1. Mo2Se5Te3W2, isolated sheet: GGA-PBEsol density of states N(E) averaged over approximately EF ± 0.4 eV 0.246 states/eV per atom, ΔE_mix vs. isostructural 2D WMoTe4 and 2D WMoSe4 -26.48 meV/atom
2. TlI in Cmcm, sheet, 3 layers: r2SCAN+rVV10 valence band maximum below the vacuum level 5.30 eV; vs observed: TlI (Cmcm): ionisation energy 5.6 eV (p-type)
3. MoS7SeW3 in No. 156, neutral native Se interstitial, 48-atom cell, from the pure elements: r2SCAN+D3(BJ)-ATM (remark: doubtful: it includes the strain energy of another functional's geometry) energy of formation 3.41 eV
4. Cd2Ag2AsPO8 in Amm2: MACE-MPA-0 (machine-learned potential) Voigt–Reuss–Hill shear modulus 22.98 GPa, VRH-averaged elastic modulus E 63.46 GPa, highest zone-center phonon frequency of the computed cell 936.0 cm^-1, energy of mixing ΔE_mix (reference states: CdAgPO4 and CdAgAsO4, both in space group Cmcm) 2.957 meV/atom
5. In6AlPAs6 in P1, neutral In vacancy (site 5 of 6), 28-atom cell, from the pure elements: GGA-PBEsol energy of formation 3.32 eV
6. Al, (001) film, about 10 Å thick, with Ni for the outermost Al: GGA-PBEsol average nearest-neighbour interatomic distance 2.468 Å, thickness excluding van der Waals radii 6.697 Å, first-neighbor distance from a substitutional site to the film's host atoms 2.375 Å
7. CdZrN2 in R-3m: PET-MAD-S 1.6 (machine-learned potential) single-crystal elastic constant C44 43.36 GPa, Poisson's ratio (Hill) 0.306
8. MoSTe, Se on the S site in a sheet, 1 in 12: GGA-PBE (remark: doubtful) valence band maximum below the vacuum level 4.45 eV
9. Ni3Fe, (111) film, about 10 Å thick, with Co for the outermost Ni: GGA-PBE (remark: doubtful) spin polarization near the Fermi level -65.24 %
10. In4S2SeTe in No. 8: SevenNet-l3i5+D3(BJ) (machine-learned potential) formation energy -0.49 eV atom⁻¹
11. (110)-oriented rock-salt strontium telluride surface, 11.9 Å film: GGA-PBE E_surf 0.58 J/m2
12. HfPtS2Se2 in No. 6, isolated sheet, 2 layers: rev-vdW-DF2 (remark: doubtful: the gap is so narrow that the bands may be inverted) hole effective mass (harmonic mean over directions) 0.322 m₀
13. CN2ScZr2 in No. 156, neutral vacant Zr site (next to 3 C and 3 N), 24-atom cell, from the pure elements: MACE-MPA-0 (machine-learned potential) energy of formation 6.07 eV
14. CoNiSi2 in Pmn21, Sb substituting for Si (site 2 of 2), under -1.5% of biaxial strain in the (100) plane (on the ordered crystal's own axes), 25% Sb: GGA-PBEsol density of states N(E) averaged over approximately EF ± 0.4 eV 0.338 states/eV per atom
15. S3SeSn2 in No. 44, P on the S site (site 3 of 3), 1 in 12: PBE+D3(BJ) total spin moment ms of the cell 1 Bohr magnetons, maximum local spin moment 0.239 Bohr magnetons
16. N2TaW in No. 25, O on the N site (site 2 of 6), 8.33% O: PW91 density of states N(E) averaged over approximately EF ± 0.4 eV 0.414 states/eV per atom